First-principles data

According to transition-state theory on RPBE with r2SCAN+rVV10's prefactor, one adsorbed Al atom at an A-type step (square microfacet) of Al(111) with an alternating Al–Zn step edge (remark: the same calculation in r2SCAN+rVV10 missed its lab check on barriers; the adatom is metastable, as it's lower once it enters or rearranges the surface; the added element's arrangement is assumed; only a scale, as the barrier is under 3 kT) has a rate per path of hopping on the terrace (25 °C) of 6e+11 s⁻¹, a rate per path of hopping on the terrace (100 °C) of 8.3e+11 s⁻¹, a rate per path of hopping on the terrace (250 °C) of 1.2e+12 s⁻¹ and a rate per path of hopping on the terrace (400 °C) of 1.4e+12 s⁻¹.
At the transition-state theory on PBEsol with r2SCAN+rVV10's prefactor level, a lone Au adatom at a step of Pt(100) whose edge runs along a close-packed row (remark: the same calculation in r2SCAN+rVV10 missed its lab check on barriers) shows a rate per path of hopping on the terrace (25 °C) of 2.7 s⁻¹, a rate per path of hopping on the terrace (100 °C) of 650 s⁻¹, a rate per path of hopping on the terrace (250 °C) of 340000 s⁻¹ and a rate per path of hopping on the terrace (400 °C) of 1.1e+07 s⁻¹.
According to transition-state theory on RPBE with r2SCAN+rVV10's prefactor, a lone Pt adatom on stepped Au(111) at the B step (triangular microfacet) (remark: the same calculation in r2SCAN+rVV10 missed its lab check on barriers; the adatom is metastable, as it's lower once it enters or rearranges the surface; only a scale, as the barrier is under 3 kT) has a rate per path of hopping on the terrace (250 °C) of 8.5e+10 s⁻¹ and a rate per path of hopping on the terrace (400 °C) of 1.6e+11 s⁻¹.
At the transition-state theory on PBEsol with r2SCAN+rVV10's prefactor level, a lone Cr adatom at a step of Cu(100) whose edge runs along a close-packed row (remark: the same calculation in r2SCAN+rVV10 missed its lab check on barriers) shows a rate per path of hopping on the terrace (25 °C) of 96000 s⁻¹, a rate per path of hopping on the terrace (100 °C) of 3.1e+06 s⁻¹, a rate per path of hopping on the terrace (250 °C) of 1.6e+08 s⁻¹ and a rate per path of hopping on the terrace (400 °C) of 1.5e+09 s⁻¹.
According to transition-state theory on r2SCAN+rVV10, a single Bi adatom at an A step (with a square microfacet) of Os(0001) (remark: this method missed its lab check on barriers) has a rate per path of hopping on the terrace (25 °C) of 1.1e+09 s⁻¹, a rate per path of hopping on the terrace (100 °C) of 4.5e+09 s⁻¹, a rate per path of hopping on the terrace (250 °C) of 2.2e+10 s⁻¹ and a rate per path of hopping on the terrace (400 °C) of 5.5e+10 s⁻¹.
According to transition-state theory on r2SCAN+rVV10, a single Cu adatom at an A step (with a square microfacet) of Ag(111) (remark: this method missed its lab check on barriers) has a rate per path of hopping on the terrace (25 °C) of 8e+10 s⁻¹.